r2SCAN+rVV10 gives La$_{3}$Sn [Pm-3m] a largest atom-resolved magnetic moment of 0.13 μ_B, a magnetization of 0.06 T, an absolute DOS spin polarization at E$_{F}$ of 8 % and a ferromagnetic stabilization energy relative to the lowest competing magnetic order of 1 meV per magnetic atom.
r2SCAN+U+rVV10 predicts that CsMnBr$_{4}$ [P4/mbm] has a largest atom-resolved magnetic moment of 4.04 μ_B, a magnetization of 0.00 T and a ferromagnetic stabilization energy relative to the lowest competing magnetic order of -8 meV per magnetic atom.
r2SCAN gives MoSiAs$_{2}$ [I-42d] a largest atom-resolved magnetic moment of 1.62 μ_B and an absolute DOS spin polarization at E$_{F}$ of 0.0 %.
PBE predicts that CePdCdIn [F-43m] has a largest atom-resolved magnetic moment of 0.68 μ_B, a magnetization of 0.00 T, an absolute DOS spin polarization at E$_{F}$ of 0.0 % and a ferromagnetic stabilization energy relative to the lowest competing magnetic order of -23 meV per magnetic atom.
r2SCAN+rVV10 predicts that La$_{3}$VSb$_{5}$ [P6$_{3}$/mcm] has a largest atom-resolved magnetic moment of 2.10 μ_B, a magnetization of 0.08 T, an absolute DOS spin polarization at E$_{F}$ of 51 % and a ferromagnetic stabilization energy relative to the lowest competing magnetic order of 4 meV per magnetic atom.
r2SCAN predicts that Mn$_{3}$GeC [Pm-3m] has a largest atom-resolved magnetic moment of 3.00 μ_B, a magnetization of 0.00 T, an absolute DOS spin polarization at E$_{F}$ of 0.0 % and a ferromagnetic stabilization energy relative to the lowest competing magnetic order of -57 meV per magnetic atom.
r2SCAN+U+rVV10 predicts that Rb2MnCrBr6 [I4/m] has a largest atom-resolved magnetic moment of 4.50 μ_B, a magnetization of 0.00 T and a ferromagnetic stabilization energy relative to the lowest competing magnetic order of -3 meV per magnetic atom.
PBE gives Ir2MnSi [Fm-3m] a largest atom-resolved magnetic moment of 3.59 μ_B, a magnetization of 1.06 T, an absolute DOS spin polarization at E$_{F}$ of 84 % and a ferromagnetic stabilization energy relative to the lowest competing magnetic order of 18 meV per magnetic atom.
r2SCAN predicts that Zr$_{6}$PbBi [Pm-3] (remark: the magnetic order is undecided) has a largest atom-resolved magnetic moment of 0.16 μ_B, a magnetization of 0.12 T, an absolute DOS spin polarization at E$_{F}$ of 7 % and a ferromagnetic stabilization energy relative to the lowest competing magnetic order of 1.7 meV per magnetic atom.
r2SCAN predicts that KBaNiGe [Cmcm] (remark: the magnetic order is undecided) has a largest atom-resolved magnetic moment of 0.02 μ_B, a magnetization of 0.02 T and an absolute DOS spin polarization at E$_{F}$ of 0.0 %.
r2SCAN gives YTcGeSi [Cmcm] (remark: the magnetic order is undecided) a largest atom-resolved magnetic moment of 0.28 μ_B, a magnetization of 0.05 T, an absolute DOS spin polarization at E$_{F}$ of 20 % and a ferromagnetic stabilization energy relative to the lowest competing magnetic order of 0.0 meV per magnetic atom.
r2SCAN gives Heusler Ru$_{2}$VSi (remark: the magnetic order is undecided) a largest atom-resolved magnetic moment of 0.94 μ_B, a magnetization of 0.00 T, an absolute DOS spin polarization at E$_{F}$ of 0.0 % and a ferromagnetic stabilization energy relative to the lowest competing magnetic order of -3 meV per magnetic atom.
r2SCAN gives YFeCo [Imma] a largest atom-resolved magnetic moment of 2.71 μ_B, a magnetization of 0.75 T, an absolute DOS spin polarization at E$_{F}$ of 40 % and a ferromagnetic stabilization energy relative to the lowest competing magnetic order of 113 meV per magnetic atom.
r2SCAN predicts that KCo2In9 [P6/mmm] has a largest atom-resolved magnetic moment of 0.66 μ_B, a magnetization of 0.00 T, an absolute DOS spin polarization at E$_{F}$ of 0.0 % and a ferromagnetic stabilization energy relative to the lowest competing magnetic order of -6 meV per magnetic atom.
r2SCAN gives YCrB$_{4}$ [Cmmm] a largest atom-resolved magnetic moment of 1.68 μ_B, a magnetization of 0.00 T, an absolute DOS spin polarization at E$_{F}$ of 0.0 % and a ferromagnetic stabilization energy relative to the lowest competing magnetic order of -235 meV per magnetic atom.
r2SCAN+rVV10 predicts that Nb2TeI3 [C2/m] has a largest atom-resolved magnetic moment of 0.83 μ_B, a magnetization of 0.00 T and a ferromagnetic stabilization energy relative to the lowest competing magnetic order of -35.2 meV per magnetic atom.